[r²SCAN+rVV10] vertical MoSeS/PtSTe heterostructure of monolayers: binding energy per unit area = 16.42 meV Å⁻², interlayer separation = 3.59 Å, interface dipole energy = 0.197 eV
[r²SCAN+rVV10] CdI2 on PbI2: binding energy per unit area = 8.55 meV Å⁻², interlayer separation = 3.824 Å, interface dipole energy = -0.009 eV
[r²SCAN+rVV10] vertical GaS/ZrNI heterostructure of monolayers: binding energy per unit area = 13.78 meV Å⁻², interlayer separation = 3.668 Å, interface dipole energy = 0.019 eV
[r²SCAN+rVV10] vertical Mo₀.₇₅W₀.₂₅Te₂/HfS₂ heterostructure of monolayers (remark: unreliable, as it has next to no gap): binding energy per unit area = 15.71 meV Å⁻², interlayer separation = 3.605 Å, interface dipole energy = -0.158 eV
[r²SCAN+rVV10] vertical SnSe₂/HfSSe heterostructure of monolayers: binding energy per unit area = 13.29 meV Å⁻², interlayer separation = 3.493 Å, interface dipole energy = -0.041 eV
[r²SCAN+rVV10] ZrSe2 on WTeS: binding energy per unit area = 15.64 meV Å⁻², interlayer separation = 3.373 Å, interface dipole energy = 0.035 eV
[r²SCAN+rVV10] vertical InSe/PdSe₂ heterostructure of monolayers: binding energy per unit area = 12.97 meV Å⁻², interlayer separation = 3.312 Å, interface dipole energy = -0.041 eV